Simulation summary

Calculations on Fe4Pd3Pt9 (space group R3m) with DFT (r2SCAN) yield a highest magnetic moment on any atom of 3.60 Bohr magnetons, a μ_0M of 0.49 T, a spin polarization ratio at the Fermi energy (absolute value) of 0.00 % and a lowest energy among non-FM spin configurations, referenced to FM of -11 meV per magnetic atom.
With r²SCAN+U, we obtain for TiW₂O₆ (space group P2₁, monoclinic) a formation energy per atom of -2.4 eV atom⁻¹.
With r²SCAN+rVV10, we obtain for AuRuF₇ (space group P2₁/m, monoclinic) a formation energy per atom of -1.6 eV atom⁻¹.
With r²SCAN+U, we obtain for La₄Cr₄O₁₁ (space group P2/c, monoclinic) a calculated E_g of 2.0 eV.